Crystal & System & Method & Remark & Surface stress f along the 3.20 Å cell axis (f > 0 for tension) [N/m] & Tension-positive surface stress at right angles to the cell's 3.20 Å side [N/m] & Magnitude of the surface shear stress along the 3.20 Å cell edge [N/m] \\
\hline
10-cation-layer rutile (P42/mnm) SnO2(100) slab in vacuum & zero adsorbate coverage & r²SCAN+rVV10 & not checked against measurements & 4.86 & -0.14 & 0.00 \\